Simulation summary

Q: What does r²SCAN give for Hf2Pd (space group I4/mmm)?
A: The resistivity × MFP, worst axis is 12.2 ×10⁻¹⁶ Ω m².